DFT (LDA) gives a rutile cell of 8 TiO$_{2}$ formula units in which 1 Al and 1 Sb occupy Ti sites (single-domain Imm2 phase, lowest-energy configuration sampled, clamped at its stress-free lattice, 0 K, parent rutile axes ordered a ≤ b) (remark: the same calculation in r2SCAN+rVV10 missed its lab check; functionals disagree on whether it's polar; undoped rutile TiO2 comes out much too soft) a minimum eigenvalue of the total (electronic + ionic) dielectric tensor of 74.0, a middle principal value of the diagonalised static permittivity tensor of 101 and a max. principal static k-value of 128. DFT-PBEsol predicts that perovskite NdAlO3 (stress-free, space group Pnma, pseudocubic axes a ≤ b ≤ c, single domain at 0 K and fixed strain) (remark: functionals give different space groups) has a minimum eigenvalue of the total (electronic + ionic) dielectric tensor of 19.3, a middle principal value of the diagonalised static permittivity tensor of 20.4 and a max. principal static k-value of 26.7. DFT-PBEsol predicts that Ruddlesden-Popper Sr3Ti2O7 with 1 Ba for Sr in 2 formula units (stress-free, space group Cmmm, the ideal Ruddlesden-Popper cell's axes a ≤ b, single domain at 0 K and fixed strain) (remark: the same calculation in r2SCAN+rVV10 missed its lab check) has a minimum eigenvalue of the total (electronic + ionic) dielectric tensor of 30.2, a middle principal value of the diagonalised static permittivity tensor of 248 and a max. principal static k-value of 262. DFT (LDA) predicts that (Ca, F) co-doped rutile TiO$_{2}$ with 1 Ca replacing Ti and 2 F replacing O in 8 formula units (lowest-energy configuration found, relaxed to zero stress, space group P1, ideal rutile axes with a ≤ b, single domain at 0 K and constant strain) (remark: the same calculation in r2SCAN+rVV10 missed its lab check; the cell is polar, so this may be a frozen ferroelectric's response; undoped rutile TiO2 comes out much too soft) has a minimum eigenvalue of the total (electronic + ionic) dielectric tensor of 59.5, a middle principal value of the diagonalised static permittivity tensor of 62.3 and a max. principal static k-value of 66.8. DFT (LDA) gives TiO$_{2}$ with a rutile-type crystal structure ((110) film strained 25% of the way to the lattice of MoO2, space group Imma, the ideal rutile cell's axes a ≤ b, single domain at 0 K and fixed strain) (remark: the same calculation in r2SCAN+rVV10 missed its lab check; undoped rutile TiO2 comes out much too soft) a minimum eigenvalue of the total (electronic + ionic) dielectric tensor of 124, a middle principal value of the diagonalised static permittivity tensor of 197 and a max. principal static k-value of 265. r²SCAN+rVV10 with PBEsol's Born charges and ε∞ gives the perovskite compound LaErO$_{3}$ (space group Pnma, unstressed, pseudo-cubic axes ordered a ≤ b ≤ c, fixed-strain monodomain response at 0 K) a minimum eigenvalue of the total (electronic + ionic) dielectric tensor of 27.5, a middle principal value of the diagonalised static permittivity tensor of 31.2 and a max. principal static k-value of 42.5. DFT (LDA) predicts that the perovskite compound PrAlO$_{3}$ (stress-free R-3c reference state, axes a$_{pc}$ ≤ b$_{pc}$ ≤ c$_{pc}$, monodomain at 0 K, fixed-strain boundary conditions) has a minimum eigenvalue of the total (electronic + ionic) dielectric tensor of 20.0, a middle principal value of the diagonalised static permittivity tensor of 20.1 and a max. principal static k-value of 27.9. DFT (LDA) gives TiO$_{2}$:Nd (rutile, 2 Nd_Ti + 1 V_O in 8 f.u.) (lowest-energy configuration found, relaxed to zero stress, space group P1, ideal rutile axes with a ≤ b, single domain at 0 K and constant strain) (remark: the same calculation in r2SCAN+rVV10 missed its lab check; the rutile cell is partly reconstructed; undoped rutile TiO2 comes out much too soft) a minimum eigenvalue of the total (electronic + ionic) dielectric tensor of 11.9, a middle principal value of the diagonalised static permittivity tensor of 29.0 and a max. principal static k-value of 31.4. r²SCAN+rVV10 with PBEsol's Born charges and ε∞ gives TiO$_{2}$ (rutile phase, 8-f.u. supercell, 1 Ti replaced with Ge) (single-domain (110)-oriented film, pseudomorphic on IrO$_{2}$, Cm symmetry, axes of the ideal rutile cell with a ≤ b, at 0 K and constant strain) (remark: this method missed its lab check; for one orientation of the dopants; the cell is polar, so this may be a frozen ferroelectric's response; undoped rutile TiO2 comes out much too soft) a minimum eigenvalue of the total (electronic + ionic) dielectric tensor of 125, a middle principal value of the diagonalised static permittivity tensor of 135 and a max. principal static k-value of 178. DFT-PBEsol gives rutile TiO$_{2}$–SnO$_{2}$ with (100) superlattice ordering (1 and 1 cation planes in turn, stress-free, space group Cmm2, the ideal rutile cell's axes, single domain at 0 K and fixed strain) (remark: the same calculation in r2SCAN+rVV10 missed its lab check; undoped rutile TiO2 comes out much too soft) a minimum eigenvalue of the total (electronic + ionic) dielectric tensor of 19.5, a middle principal value of the diagonalised static permittivity tensor of 25.7 and a max. principal static k-value of 42.4. DFT (LDA) predicts that Ruddlesden-Popper-type Sr$_{4}$Ti$_{3}$O$_{10}$ with 1 La and 1 Al substituting for Sr and Ti, respectively, per 2 formula units (lowest arrangement found, stress-free, space group C2, the ideal Ruddlesden-Popper cell's axes a ≤ b, single domain at 0 K and fixed strain) (remark: the same calculation in r2SCAN+rVV10 missed its lab check; functionals disagree over twofold along one direction; the soft mode is very sensitive to the pseudopotentials) has a minimum eigenvalue of the total (electronic + ionic) dielectric tensor of 26.8, a middle principal value of the diagonalised static permittivity tensor of 81.2 and a max. principal static k-value of 132. DFT-PBEsol gives perovskite (SrTiO$_{3}$)_4 containing 1 substitutional Zr at Ti positions ((110) film biaxially strained by +2%, space group P1, axes a$_{pc}$ ≤ b$_{pc}$, single-domain state at 0 K, mechanically clamped) (remark: the same calculation in r2SCAN+rVV10 missed its lab check; a very soft mode makes the permittivity uncertain normal to the film; for one orientation of the dopants; the cell is polar, so this may be a frozen ferroelectric's response; omits the quantum motion that keeps real SrTiO3 non-polar) a minimum eigenvalue of the total (electronic + ionic) dielectric tensor of 49.2, a middle principal value of the diagonalised static permittivity tensor of 72.5 and a max. principal static k-value of 105. DFT (LDA) gives TiO$_{2}$ with a rutile-type crystal structure (film with -0.5% biaxial strain in the (111) plane, C2/m symmetry, ideal rutile frame with a ≤ b, single-domain state at constant strain and 0 K) (remark: the same calculation in r2SCAN+rVV10 missed its lab check; functionals disagree over twofold along one direction; undoped rutile TiO2 comes out much too soft) a minimum eigenvalue of the total (electronic + ionic) dielectric tensor of 153, a middle principal value of the diagonalised static permittivity tensor of 193 and a max. principal static k-value of 287. DFT-PBEsol predicts that anatase TiO2 with 1 La for Ti and 1 F for O in 8 formula units (lowest arrangement found, stress-free, space group P1, the ideal anatase cell's axes a ≤ b, single domain at 0 K and fixed strain) (remark: the same calculation in r2SCAN+rVV10 missed its lab check; a very soft mode makes the permittivity uncertain along one axis; functionals give different space groups; the cell is polar, so this may be a frozen ferroelectric's response) has a minimum eigenvalue of the total (electronic + ionic) dielectric tensor of 28.3, a middle principal value of the diagonalised static permittivity tensor of 40.0 and a max. principal static k-value of 145. DFT-PBEsol predicts that perovskite SrHfO3 with 1 Si for Hf in 8 formula units (stress-free, space group R-3, pseudocubic axes a ≤ b ≤ c, single domain at 0 K and fixed strain) (remark: the same calculation in r2SCAN+rVV10 missed its lab check) has a minimum eigenvalue of the total (electronic + ionic) dielectric tensor of 31.1, a middle principal value of the diagonalised static permittivity tensor of 31.1 and a max. principal static k-value of 54.6. DFT-PBEsol gives TiO$_{2}$ with a rutile-type crystal structure ((110) film strained 25% of the way to the lattice of IrO2, space group Cmm2, the ideal rutile cell's axes a ≤ b, single domain at 0 K and fixed strain) (remark: the same calculation in r2SCAN+rVV10 missed its lab check; functionals disagree on whether it's polar; the cell is polar, so this may be a frozen ferroelectric's response; undoped rutile TiO2 comes out much too soft) a minimum eigenvalue of the total (electronic + ionic) dielectric tensor of 213, a middle principal value of the diagonalised static permittivity tensor of 250 and a max. principal static k-value of 263.